Simulation summary

PBEsol on r²SCAN geometries gives Pd diffusing by the vacancy mechanism in AuAl2 [#225] (on Al's site, paired with a vacancy of Al) (remark: not checked against measurements; activation energies built on it missed their lab check) a 3D migration barrier of 1.25 eV and an E_saddle,max (solute hops) − E_min (solute–vacancy pair) of 1.25 eV.
r²SCAN predicts that a complex of hydrogen with silicon-site platinum close to where Si4O5N2 meets (001)-oriented Si (3.4 Å into the Si from interface 1) (remark: one site in one model; this method missed its lab check) has a Pt–H interatomic distance, q = 0 of 1.644 Å, a harmonic Pt-H stretching-mode wavenumber (q = 0) of 1909 1/cm, an anharmonic Pt–H stretching frequency, charge state 0 of 1845 1/cm, a harmonic Pt–²H stretching frequency, charge state 0 of 1354 1/cm and a Pt-D local vibrational mode (LVM) frequency with anharmonic correction, charge state 0 of 1321 1/cm.
harmonic transition-state theory on optB88-vdW//rev-vdW-DF2 predicts that the reaction TaCp(CO)3* → TaCp(CO)2* + CO* on N-terminated ε-TaN(10-11) (remark: the same calculation in rev-vdW-DF2 missed its lab check on barriers; the saddle has no imaginary mode on a rigid slab; an earlier saddle may be higher) has a log10 k_fwd (s⁻¹) at 200 °C of 10.3, a log10 k_fwd (s⁻¹) at 300 °C of 10.9 and a log10 k_fwd (s⁻¹) at 400 °C of 11.2.
PBEsol ΔSCF on r²SCAN+rVV10 geometries predicts that a Ru atom (in C8H10O2Ru; bonded to 6 C, and to O of the surface) of the adsorbed product of the step Ru(dmbd)(CO)3 → Ru(dmbd)(CO)2* + CO* (dmbd = 2,3-dimethylbutadiene) on Pt(111) with one fcc-bound O atom per four top-layer Pt atoms (2×2 periodicity) (coverage 0.94 per nm²) (remark: its lab check passed, but had no case like this; the program warned about the relaxation's electronic state; its calibration, in a metal, may not carry over; the product may have lower forms; less sure for a transition metal in a compound) has a Ru 3d5/2 core-level binding energy (CLBE, Fermi-level reference, aligned to one measured peak) of 280.44 eV.